Calculated properties

With r2SCAN+U, we obtain for VWO4 (space group P-1) a mean atomic spin moment of vanadium including its induced spin density of 2 Bohr magnetons and a mean atomic spin moment of tungsten including its induced spin density of 1 Bohr magnetons. With r2SCAN+U, we obtain for MnGeF6 (space group Fm-3m) a mean atomic spin moment of manganese including its induced spin density of 5 Bohr magnetons. Calculations on FrFeS2 (space group #15) with r2SCAN yield a mean atomic spin moment of iron including its induced spin density of 4.19 Bohr magnetons. With r2SCAN, we obtain for Co2Pt2GeSi (space group P4mm) a mean atomic spin moment of cobalt including its induced spin density of 0.89 Bohr magnetons. With r2SCAN, we obtain for TaNiIrAl (space group #216) a mean atomic spin moment of nickel including its induced spin density of 0.90 Bohr magnetons. Calculations on VCrRhIr (space group #47) with r2SCAN yield a mean atomic spin moment of chromium including its induced spin density of 2.02 Bohr magnetons. Calculations on Sr3YFe2O9 (space group P-3m1) with r2SCAN yield a mean atomic spin moment of iron including its induced spin density of 3.48 Bohr magnetons. With r2SCAN, we obtain for TaVIr2 (space group #123) a mean atomic spin moment of vanadium including its induced spin density of 1.61 Bohr magnetons. With r2SCAN, we obtain for Ag2ZnF5 (space group #63) a mean atomic spin moment of silver including its induced spin density of 0.47 Bohr magnetons. With r2SCAN, we obtain for Sr2MnTiO6 (space group #123) a mean atomic spin moment of manganese including its induced spin density of 2.94 Bohr magnetons. Calculations on cubic double perovskite Sr2NiMoO6 with r2SCAN+U yield a mean atomic spin moment of nickel including its induced spin density of 2 Bohr magnetons. With r2SCAN+U, we obtain for CrZrSnO6 (space group #102) a mean atomic spin moment of chromium including its induced spin density of 2 Bohr magnetons. Calculations on V3CrMn2 (space group #123) with r2SCAN (remark: may be wrong, to judge by measurements) yield a mean atomic spin moment of chromium including its induced spin density of 1.89 Bohr magnetons and a mean atomic spin moment of manganese including its induced spin density of 2.25 Bohr magnetons. With r2SCAN, we obtain for Cr3N2 (space group #167) a mean atomic spin moment of chromium including its induced spin density of 2.25 Bohr magnetons. Calculations on Rb3LiHg2F9 (space group P-3m1) with r2SCAN yield a mean atomic spin moment of mercury including its induced spin density of 0.34 Bohr magnetons. With r2SCAN, we obtain for Sr2AuRhO6 (space group #12) a mean atomic spin moment of rhodium including its induced spin density of 2 Bohr magnetons. With r2SCAN+U, we obtain for CuZn3W4O16 (space group #3) a mean atomic spin moment of copper including its induced spin density of 1 Bohr magnetons. Calculations on Ba2TiTaO6 (space group #71) with r2SCAN+U yield a mean atomic spin moment of titanium including its induced spin density of 1 Bohr magnetons. Calculations on CsBaMnS4 (space group #11) with r2SCAN+rVV10 yield a mean atomic spin moment of manganese including its induced spin density of 2 Bohr magnetons. With r2SCAN+rVV10, we obtain for C12H12N4NiO4 (space group #70) a mean atomic spin moment of nickel including its induced spin density of 2 Bohr magnetons. With r2SCAN, we obtain for Sc2MgMnC (space group #123) (remark: With all its spins parallel, the crystal lies 261 meV per spin above this order in r2SCAN, which is far more than in the model. So its spins don't follow the model, and none of these values can be relied on) a mean atomic spin moment of manganese including its induced spin density of 2.24 Bohr magnetons. With r2SCAN, we obtain for TaCoRh2 (space group P4/mmm) a mean atomic spin moment of cobalt including its induced spin density of 1.59 Bohr magnetons. Calculations on WCrB2 (space group Amm2) with r2SCAN (remark: With all its spins parallel, the crystal lies 65 meV per spin above this order in r2SCAN, which is far more than in the model. So its spins don't follow the model, and none of these values can be relied on) yield a mean atomic spin moment of chromium including its induced spin density of 1.46 Bohr magnetons. With r2SCAN+rVV10, we obtain for NaLiTcBr6 (space group #163) a mean atomic spin moment of technetium including its induced spin density of 3 Bohr magnetons. With r2SCAN+U, we obtain for CrVMoO6 (space group #102) a mean atomic spin moment of chromium including its induced spin density of 3 Bohr magnetons, a mean atomic spin moment of vanadium including its induced spin density of 1 Bohr magnetons and a mean atomic spin moment of molybdenum including its induced spin density of 1 Bohr magnetons. With r2SCAN, we obtain for TaNiIr2 (space group P4/mmm) a mean atomic spin moment of nickel including its induced spin density of 0.70 Bohr magnetons. With r2SCAN, we obtain for LiMnIrH6 (space group #216) a mean atomic spin moment of manganese including its induced spin density of 4.94 Bohr magnetons. With r2SCAN+rVV10, we obtain for NaGeVSe3 (space group P21/m) a mean atomic spin moment of vanadium including its induced spin density of 2 Bohr magnetons. With r2SCAN, we obtain for Y3Co4Al4 (space group #217) (remark: With all its spins parallel, the crystal lies 9.0 meV per spin above this order in r2SCAN, which is far less than in the model. So its spins don't follow the model, and none of these values can be relied on) a mean atomic spin moment of cobalt including its induced spin density of 0.56 Bohr magnetons. Calculations on Cu3Mn4ThO12 (space group #204) with r2SCAN yield a mean atomic spin moment of manganese including its induced spin density of 2.74 Bohr magnetons. Calculations on HfCoPdZn (space group #216) with r2SCAN yield a mean atomic spin moment of cobalt including its induced spin density of 1.18 Bohr magnetons. Calculations on Pb3Cr2(PO4)4 (space group #14) with r2SCAN+U yield a mean atomic spin moment of chromium including its induced spin density of 3 Bohr magnetons.